{"compound": "P substituting for Si at the (011) twin boundary in C54 TiSi2", "system": "0.88 solute atoms per nm², with a the shortest axis and c the longest", "method": "r2SCAN", "remark": "the solute's site lies off the boundary plane", "minimum P–Si separation [Å]": 2.46, "minimum P–Ti separation [Å]": 2.50, "Bader charge of the P solute [e]": -1.19, "normal expansion relative to the clean grain boundary [Å]": -0.01}